1. AlB2N3 (space group P3m1, No. 156), P = 4.5 GPa: r2SCAN a 2.737 Å, c-axis lattice parameter 6.735 Å, theoretical density 3.443 g/cm3, mean nearest-neighbour distance 1.586 Å, minimum first-shell distance around B 1.517 Å, maximum first-shell B–neighbour separation r_max 1.667 Å
2. TaMo2 (space group P4/mmm, No. 123): PET-OMat-S (machine-learned potential) lowest Γ-point phonon frequency excluding acoustic modes (imaginary reported as negative) 77.42 cm-1
3. ZnY2F8 (space group C2/m): SevenNet-0 (machine-learned potential) V/N 13.7 Å^3/atom
4. Sr6S5Se (space group C2/m): r2SCAN (remark: without LO-TO splitting) highest-frequency Γ mode without LO–TO splitting 241 cm-1
5. Hf2TaMo3 (space group P4mm, No. 99): r2SCAN c-axis resistivity–mean free path product 20.31 10⁻¹⁶ Ω m²
6. TiSi (space group P4/mmm, No. 123): optB88-vdW V/N 14.6 Å^3/atom
7. PdAuIn2 (space group P-3m1), +1.5% biaxial strain in the (0001) plane: HSE06 lowest Γ-point phonon frequency excluding acoustic modes (imaginary reported as negative) 80.81 cm-1
8. Ti4WCo5 (space group P4/mmm, No. 123): HSE06 theoretical energy gap 0.00 eV
9. YLu3Sb2S2 (space group Cm, No. 8): r2SCAN theoretical density 7.994 g/cm3, mean nearest-neighbour distance 2.826 Å, a 13.55 Å, cell parameter along the b axis 4.071 Å, c-axis lattice parameter 7.048 Å, cell angle beta (conventional cell) 99.98 degrees
10. LuTaSe4 (space group P2/c, No. 13): r2SCAN ΔE_f -1.23 eV/atom
11. HfTaNb (space group P3m1, No. 156): PBEsol N(E) within ~0.2 eV of E_F 1.284 states/eV per atom, average v_F 3.092 10⁵ m/s, polycrystalline shear modulus in the Voigt-Reuss-Hill approximation 48.12 GPa, Young's modulus E in the Hill approximation 131.1 GPa, stiffness matrix element C11 221.9 GPa, stiffness matrix element C12 150.9 GPa
12. Y4N3 (space group Pm-3m, No. 221): LAK ΔE_f -1.53 eV/atom
13. SrMg4Sc (space group F-43m), +0.8% uniaxial strain along [110]: PET-OMat-S (machine-learned potential) V/N 27.1 Å^3/atom
14. NaLaVO4 (space group P4/nmm, No. 129), under uniaxial strain of -1.5% in the [001] direction: PBEsol (remark: not the ground state) net spin moment 0.11 μ_B/atom
15. Rb4ZnAs2 (space group R-3m): PBEsol elastic Debye temperature θ_D 139.8 K
16. RbLiSnCl6 (space group P312): PET-OMat-S (machine-learned potential) polycrystalline shear modulus in the Voigt-Reuss-Hill approximation 6.15 GPa, Young's modulus E in the Hill approximation 15.96 GPa, stiffness matrix element C11 23.98 GPa, stiffness matrix element C12 9.75 GPa, stiffness matrix element C13 7.42 GPa, stiffness matrix element C33 21.19 GPa